We ran SCAN on tetragonal Co2 Ru1 Ta1 (P4/mmm) (remark: doubtful: it includes the strain energy of another functional's geometry) and found that its formation energy is -0.1 eV per atom.
When InScO3 (R32) is calculated with r2SCAN (remark: doubtful: it includes the strain energy of another functional's geometry), the formation energy is -2.8 eV per atom.